Calculated properties

[DLPNO-CCSD(T)/CBS//B3LYP-D4 plus ωB97M-V/SMD solvation with no outer waters] reaction of [Sn(H2O)5]²⁺ with C2H8N2 in water to give [Sn(C2H9N2)(OH)(H2O)3]²⁺ and H2O, ligand, in any protonation state: ethylenediamine (remark: the same calculation in ωB97M-V/SMD missed its lab check; the method's mean absolute error on like measurements is 9.5 log units): common logarithm of the equilibrium binding constant at 25 °C = 12.6
[r²SCAN-D4/SMD//B3LYP-D4 with 12 explicit outer waters] the aqueous equilibrium [V(H2O)6]³⁺ + C2H4O7P2⁴⁻ ⇌ [V(C2H5O7P2)(OH)(H2O)3]⁻ + 2 H2O, ligand, in any protonation state: 1-hydroxyethane-1,1-diphosphonate (remark: the same calculation in ωB97M-V/SMD missed its lab check; the method's mean absolute error on like measurements is 2.9 log units): common logarithm of the equilibrium binding constant at 25 °C = 20.1
[PBE0-D3(BJ)/SMD//B3LYP-D4 with 12 explicit outer waters] [Rh(H2O)6]^3+ + SO4^2- = [Rh(SO4)(H2O)5]^+ + H2O (aqueous), ligand, in any protonation state: sulfate (remark: the same calculation in ωB97M-V/SMD missed its lab check; the method's mean absolute error on like measurements is 3.3 log units): common logarithm of the equilibrium binding constant at 25 °C = 8.5
[ωB97M-V/C-PCM//B3LYP-D4 with no outer waters] solution equilibrium [Ru(H2O)6]^2+ + C10H12N2O8^4- <=> [Ru(C10H12N2O8)(H2O)]^2- + 5 H2O (water as solvent), ligand, in any protonation state: ethylenediaminetetraacetate (remark: the same calculation in ωB97M-V/SMD missed its lab check): common logarithm of the equilibrium binding constant at 25 °C = 65.3